Computed values

With PET-OMAD-S (machine-learned potential), we obtain for Cs3KH4 (Pm-3m) a bulk elastic modulus of 13 GPa.

With AM05, we obtain for HfTi₅N₆ (P-3m1) a calculated bandgap of 0.00 eV.

With rVV10, we obtain for TiSn₂Se₄Te₂ (C2/m) (remark: doubtful: it relaxed to a cell whose proportions differ from the given one's by over 8%; without LO-TO splitting) a highest optical phonon frequency at Γ of 229 cm⁻¹.

Calculations on HfTi₅CN₅ (P3m1) with HSE yield a DOS near EF (about ±0.4 eV) of 0.290 states/eV per atom.

With GGA-PBEsol, we obtain for WTi₃C₂As₂ (P3m1) an arithmetic mean of the Voigt and Reuss shear moduli of 136.7 GPa, a VRH Young's modulus of 335.5 GPa, an elastic stiffness c11 of 347.9 GPa, an elastic stiffness c12 of 113.3 GPa, an elastic stiffness c13 of 141.5 GPa and an elastic stiffness c33 of 357.4 GPa.

Calculations on AlAuIrZr (F-43m) with SevenNet-l3i5 (machine-learned potential) (remark: without LO-TO splitting) yield a highest optical phonon frequency at Γ of 214 cm⁻¹.

Calculations on SnSrK₂S₄ (I-42m) ((001)-plane biaxial strain: -4.5%) with r2SCAN+D3(BJ) yield a volume of 24.3 Å3/atom.

Calculations on Cs2AgBiCl6 double perovskite (Fm-3m) with GGA-PBEsol yield an electron band mass of 0.37 mₑ.

Calculations on BiSnPd₄ (F-43m) (fixed Ag₄SnBi cell) with r2SCAN-L yield a DOS near EF (about ±0.2 eV) of 1.130 states/eV per atom.

With r2SCAN+SOC, we obtain for Ag₂Rh₃IrCa₄ (Cm) a volume of 21.1 Å3/atom.

Calculations on ZnTiO3 (P-1) (-1% biaxial strain in the (001) plane) with GGA-PBEsol yield a wavenumber of the lowest-lying optical phonon at the Brillouin zone centre (negative if imaginary) of 92.61 cm⁻¹, an average ε∞ of 4.045 and a static refractive index n(0) averaged over directions of 2.011.

With GGA-PBEsol, we obtain for Mo₃TiN₄ (P-3m1) a bulk elastic modulus of 357 GPa.

With r²SCAN, we obtain for Bi₂PdBa (Cmcm) a DOS near EF (about ±0.2 eV) of 0.331 states/eV per atom, an arithmetic mean of the Voigt and Reuss shear moduli of 19.37 GPa, a VRH Young's modulus of 51.67 GPa, a νH of 0.334, a polycrystalline longitudinal sound velocity of 2.966 km s⁻¹ and a speed of sound (shear waves, polycrystal) of 1.482 km s⁻¹.

With PET-MAD-S 1.6 (machine-learned potential), we obtain for Al₄La₄SeS (C2/m) a speed of sound (shear waves, polycrystal) of 2.715 km s⁻¹ and a Debye temperature (elastic) of 301.5 K.

With revTPSS, we obtain for Ta₃C₂P (P6₃/mmc) a volume of 12.5 Å3/atom.

Calculations on Ga6P3As2Sb (P3m1) with PET-MAD-S 1.6 (machine-learned potential) (remark: without LO-TO splitting) yield a highest optical phonon frequency at Γ of 373 cm⁻¹.